Be3MgPo4 (P-43m)
functional: BEEF-vdW
theoretical direct band gap: 1.209 eV

SBN50 (P2/m), under biaxial strain of +2.4% in the (100) plane, other dimensions fixed
functional: DSH
theoretical direct band gap: 5.379 eV
measured: unstrained Ba0.5Sr0.5Nb2O6 (alloy, P4bm): smallest direct gap 4.4 eV (photoelectrolysis quantum efficiency)

molybdenum dioxide (R3m)
functional: HSE06+D3(BJ)
theoretical direct band gap: 2.228 eV

Cu2BeGeS4 (I-4)
functional: MS2
theoretical direct band gap: 1.481 eV

zinc-blende CdSe (F-43m), +2.4% biaxial strain in the (110) plane
functional: GGA-PBEsol
theoretical direct band gap: 0.294 eV
measured: unstrained CdSe (sphalerite, F-43m): band gap 1.7 eV (300 K, direct)

C14H30Cl2N4O8 (P1)
functional: HSE06+D3(BJ)
theoretical direct band gap: 6.190 eV

Cd5S3Te2 (Imm2)
functional: r²SCAN
theoretical direct band gap: 0.695 eV

PbRb2Cl4 (C2/m)
functional: N12
remark: doubtful: it relaxed to a cell whose proportions differ from the given one's by over 8%
theoretical direct band gap: 3.570 eV

C3H6N8 (P-1)
functional: HSE06+D3(BJ)
theoretical direct band gap: 5.328 eV

Hf3Ge2SiN8 (R3m)
functional: HSE
theoretical direct band gap: 0.892 eV

Ga2Se2Te (I4_1md), (001) plane strained biaxially by +1.5%
functional: GW (G₀W₀@HSE06)
theoretical direct band gap: 3.236 eV

Au2Cs4AsP (Amm2), uniaxially strained by -2.4% along [100], zero transverse strain
functional: HSE
theoretical direct band gap: 1.478 eV
orientationally averaged effective hole mass (harmonic average): 0.936 m₀